Calculated properties

rev-vdW-DF2 gives the detachment of trimethylenemethane from Ru(tmm)(CO)₃ to form Ru(CO)₃ on Ru(101̄5) (reactant and both products adsorbed) (tmm: trimethylenemethane) (remark: this method missed its lab check; an earlier saddle may be higher; it probably has a faster way to split; no saddle was found on the path) a proposed-path barrier height above the adsorbed initial state of 0.25 eV and an apparent barrier along the proposed path, referenced to the gas-phase reactant of -4.52 eV.

optB88-vdW//rev-vdW-DF2 gives dissociation of H from adsorbed AlH₂(N(CH₃)₃), leaving AlH(N(CH₃)₃)* with H* also adsorbed, at Mo(110) (remark: the same calculation in rev-vdW-DF2 missed its lab check; no saddle, as the path falls straight to the products; further bonds break past the saddle) a proposed-path barrier height above the adsorbed initial state of 0.06 eV.